Simulation summary

Q: What does PBEsol on HSE06 geometries give for N on O's site next to Zr on Hf's site in monoclinic HfO2 (P21/c) (charge 0, spin 1/2, on the O site with 3 Hf at a mean 2.08 Å, about C1 symmetry) (remark: this charge is never the stable one)?
A: The net spin on all the Hf atoms is 0.01 electrons, the net spin on all the N atoms is 0.75 electrons, the net spin on all the O atoms is 0.24 electrons and the net spin on all the Zr atoms is -0.01 electrons.